HSE gives BeCdZn<sub>2</sub>S<sub>4</sub> [R3m, no. 160] (remark: doubtful: it includes the strain energy of another functional's geometry) a formation energy of -0.9 eV/atom.
SCAN predicts that Ta<sub>2</sub>Zr<sub>2</sub>GeSi [P4mm, no. 99] (remark: doubtful: it includes the strain energy of another functional's geometry) has a formation energy of -0.3 eV/atom.
r²SCAN gives Ca2MgSnN [P4/mmm] a formation energy of -0.8 eV/atom.
rSCAN predicts that Cu3Au-type TiPt<sub>3</sub> has a formation energy of -0.9 eV/atom.
rev-vdW-DF2 gives Ag<sub>3</sub>CuAu<sub>2</sub>Sn<sub>2</sub> [Amm2, no. 38] (remark: doubtful: it includes the strain energy of another functional's geometry) a formation energy of 0.0 eV/atom.
optB88-vdW predicts that ordered Au<sub>2</sub>Te<sub>0.5</sub>Se<sub>2.5</sub> [I4/m, no. 87] (remark: doubtful: it includes the strain energy of another functional's geometry) has a formation energy of 0.1 eV/atom.
r²SCAN predicts that BaCaAu<sub>4</sub>Si<sub>4</sub> [Cmmm, no. 65] has a formation energy of -0.5 eV/atom.
optB88-vdW gives Li<sub>2</sub>TlSbBr<sub>6</sub> [R-3, no. 148] a formation energy of -1.3 eV/atom.
GGA-PBEsol gives Ta<sub>2</sub>V<sub>2</sub>C<sub>3</sub> [R3m, no. 160] a formation energy of -0.5 eV/atom.
HSE gives CdPt<sub>2</sub>In [Pmm2, no. 25] a formation energy of -0.5 eV/atom.
r2SCAN+SOC gives In3GaAlP5 [Cm] a formation energy of -0.5 eV/atom.
GGA-PBEsol gives NiPd<sub>3</sub>Si<sub>8</sub> [Pm-3m, no. 221] a formation energy of -0.3 eV/atom.
TPSS gives Sc2AsSe [P4/mmm] a formation energy of -1.6 eV/atom.
r²SCAN predicts that Sr<sub>2</sub>Bi<sub>3</sub> [Immm, no. 71] has a formation energy of -0.8 eV/atom.
PET-MAD-S 1.6 (machine-learned potential) gives WRh2Cu [Pmmm] a formation energy of -0.1 eV/atom.
SevenNet-l3i5 (machine-learned potential) predicts that Ti<sub>2</sub>AgNiAl<sub>2</sub> [P-6m2, no. 187] has a formation energy of -0.4 eV/atom.
HSE predicts that TaPdZn<sub>2</sub> [P4/mmm, no. 123] has a formation energy of -0.3 eV/atom.
GGA-PBEsol predicts that TiAl3 [P63/mmc] has a formation energy of -0.3 eV/atom. Experimentally, TiAl3 (I4/mmm) has a formation enthalpy of -0.37622 eV/atom (from fcc Al and alpha-Ti).
vdW-DF-cx gives CsSrCO<sub>3</sub>F [P-6m2, no. 187] (remark: doubtful: it includes the strain energy of another functional's geometry) a formation energy of -2.6 eV/atom.
GGA-PBEsol predicts that Ca<sub>2</sub>MgY [P4mm, no. 99] has a formation energy of 0.0 eV/atom.
vdW-DF predicts that Ba<sub>2</sub>SrMgO [P4/mmm, no. 123] has a formation energy of -1.2 eV/atom.
HSE gives VMnGa<sub>2</sub> [F-43m, no. 216] (remark: doubtful: a missing or small moment may come from starting with too little spin, or none) a formation energy of 0.4 eV/atom.
SevenNet-l3i5 (machine-learned potential) gives MgNiP [P-6m2] a formation energy of -0.6 eV/atom.
optB88-vdW gives PSeCl [P2<sub>1</sub>/m, no. 11] a formation energy of -0.3 eV/atom.
r²SCAN predicts that Zr<sub>2</sub>TiPd<sub>2</sub>In<sub>3</sub> [Amm2, no. 38] has a formation energy of -0.5 eV/atom.
MACE-MPA-0 (machine-learned potential) predicts that Sc<sub>2</sub>LaBiO<sub>6</sub> [Cc, no. 9] has a formation energy of -3.1 eV/atom.
optB88-vdW predicts that Na<sub>2</sub>GeMoN<sub>4</sub> [I-4, no. 82] (remark: doubtful: it includes the strain energy of another functional's geometry) has a formation energy of -0.6 eV/atom.
r²SCAN predicts that In2Al3P5 [R-3m] has a formation energy of -0.2 eV/atom.
PET-OMat-S (machine-learned potential) predicts that MgTiZnGa [Pmmm, no. 47] has a formation energy of -0.3 eV/atom.
SevenNet-l3i5 (machine-learned potential) predicts that La6ZnGaIn4 [I4/mmm] has a formation energy of -0.5 eV/atom.
r2SCAN+D3(BJ) predicts that Ag<sub>6</sub>As<sub>2</sub>O<sub>6</sub>SeS [R3, no. 146] has a formation energy of -0.4 eV/atom.
PET-OMat-S (machine-learned potential) predicts that FeGe<sub>2</sub> [Fmmm, no. 69] has a formation energy of -0.1 eV/atom.